{"compound": "4H-carborundum", "system": "started as P63mc", "method": "GGA-PBEsol", "relative total energy (R3m phase taken as zero) [meV per atom]": -0.39}